Simulation summary

Q: What does GGA-PBE give for cubic AgRhO$_{3}$ [Im-3]?
A: The enthalpy of formation is -0.40 eV atom⁻¹.

Task: estimate the r²SCAN result for EuPtSb [Pnma].
Answer: enthalpy of formation -1.14 eV atom⁻¹